Crystal  Symmetry  Method  Direct-transition absorption coefficient α(589 nm) [per μm]
zirconium tin selenide ZrSn2Se4  Pbam  r2SCAN+rVV10 shifted to the HSE06 gap  14
LiPdH2F8  P-1  r2SCAN+rVV10 shifted to the HSE06 gap  18
rubidium mercury technetium bromide RbHg2TcBr8  P-1  r2SCAN+rVV10 shifted to the HSE06 gap  4.3
calcium titanium molybdenum oxide Ca2TiMoO6  P-1  r2SCAN+U shifted to the HSE06 gap  7.5